Simulation summary

HSE06 gives the (001) surface plane of yttrium iron carbide Y2FeC2 in C2/m (film 5.6 angstroms in thickness) a calculated E_g of 0.00 eV.

PBEsol predicts that the (100) surface of HgZnTe2 in Pmn21 (6.6 Å film) has a calculated E_g of 1.21 eV.

GW (G₀W₀@r²SCAN) gives a 2D sheet of ordered Zr0.75Ti0.25S2 in R-3m (2 layers thick) a calculated E_g of 1.87 eV.

HSE06 predicts that the titanium molybdenum carbide Ti3MoC4 in C2/m has a calculated E_g of 0.00 eV.

HSE06 gives the (11-20) surface plane of CsGeSbBr6 in P312 (film 10.8 angstroms in thickness) a calculated E_g of 3.16 eV.

PBEsol gives ordered RbI0.25Cl1.75 in Amm2 a calculated E_g of 1.90 eV.

v2-sregTM predicts that the titanium chromium nitride Ti3CrN4 in R-3m has a calculated E_g of 0.00 eV.

HSE06 gives the (10-10) surface plane of intermetallic Sc2Co3Ga in P6_3/mmc (film 12.9 angstroms in thickness) a calculated E_g of 0.00 eV.

HSE06 predicts that the (010) surface plane of intermetallic BaAg5Ga2 in Immm (film 11.3 angstroms in thickness) has a calculated E_g of 0.00 eV.

LDA gives Sc3Zr in Pmmn a calculated E_g of 0.00 eV.

HSE06 predicts that the (11-20) surface plane of lanthanum zinc chromium oxide La2ZnCrO6 in R-3 (film 11.1 angstroms in thickness) has a calculated E_g of 2.11 eV.

HSE06 gives a (101)-oriented film of platinum silicide PtSi (approximately 8 Å thick, with Pd on the outermost Pt sites) a calculated E_g of 0.00 eV.

HSE06 gives the (100) surface plane of barium silver antimonide BaAg3Sb2 in C2/m (film 7.9 angstroms in thickness) a calculated E_g of 0.00 eV.

Experimentally, bulk AgCd2GaSe4 (phase not stated) has a band gap of 1.74 eV (77 K, approximate value). HISS predicts that the (100) surface plane of silver cadmium gallium selenide AgCd2GaSe4 in I-42m (film 15.0 angstroms in thickness) has a calculated E_g of 1.95 eV.

MS0 predicts that Ba2Lu2CuAgS6 in Amm2 has a calculated E_g of 1.62 eV.

HSE06 gives intermetallic Ca2Al3 in Fdd2 a calculated E_g of 0.00 eV.